Calculated properties

Task: estimate the HSE06+BSE result for wurtzite beryllium selenide (P6_3mc, #186).
Answer: index of refraction at 589 nm (excitons included) 2.673

Q: What does PET-OMat-S (machine-learned potential) give for Cs4Au2BiSb (Amm2)?
A: The V/N is 45.3 A^3/atom.

Task: estimate the GGA-PBEsol result for the yttrium cobalt nickel boride YCoNiB2 (I-4m2, #119).
Answer: V/N 11.4 A^3/atom

Task: estimate the GGA-PBEsol result for In3AlPSb3 (Amm2) (on the lattice of In3AlAsSb3).
Answer: lowest Γ-point phonon frequency excluding acoustic modes (imaginary reported as negative) 36.12 cm^-1

Task: estimate the MS2 result for the Pd-In-Sn compound Pd6InSn (Fm-3m, #225).
Answer: formation energy from the elements -0.53 eV/atom

Q: What does r2SCAN+D3(BJ) give for the magnesium tin bromide MgSnBr6 (R-3, #148) (+1.5% equibiaxial strain in (0001))?
A: The low-frequency dielectric constant is 11.0.

Task: estimate the HSE result for Al5N2P2Sb (R3m).
Answer: V/N 17.3 A^3/atom

Q: What does r2SCAN+SOC give for Hf3TaC2N2 (P4/mmm)?
A: The formation energy from the elements is -1.42 eV/atom.